Simulation summary

r2SCAN gives Mg₂BaGe [No. 129] an absorption cross section per particle volume (C_abs/V) for a small sphere immersed in water, 400 to 700 nm of 13 μm²/μm³ and an absorption cross section per particle volume (C_abs/V) for a small sphere immersed in water, 700 to 1350 nm of 5.8 μm²/μm³.

r2SCAN predicts that AgTi₂C [No. 166] has an absorption cross section per particle volume (C_abs/V) for a small sphere immersed in water, 400 to 700 nm of 19 μm²/μm³ and an absorption cross section per particle volume (C_abs/V) for a small sphere immersed in water, 700 to 1350 nm of 5.9 μm²/μm³.

r²SCAN+rVV10 gives Y3SiTe2 [C2/c] an absorption cross section per particle volume (C_abs/V) for a small sphere immersed in water, 400 to 700 nm of 13 μm²/μm³ and an absorption cross section per particle volume (C_abs/V) for a small sphere immersed in water, 700 to 1350 nm of 10 μm²/μm³.

r2SCAN predicts that CoPt7 [Fm-3m] has an absorption cross section per particle volume (C_abs/V) for a small sphere immersed in water, 400 to 700 nm of 12 μm²/μm³ and an absorption cross section per particle volume (C_abs/V) for a small sphere immersed in water, 700 to 1350 nm of 2.4 μm²/μm³.